Simulation summary

crystal & case & method & remark & quadrupole coupling C_Q of ¹⁷O [MHz] \\
\hline
amorphous InGaZnO4 quenched at 270 K/ps & O atom (bonded to 2 In and 1 Zn at 1.92 to 2.14 Å), quenched structure 1, no defects & r²SCAN with semicore states & such values missed their lab check; a learned potential made the glass & 5.09 \\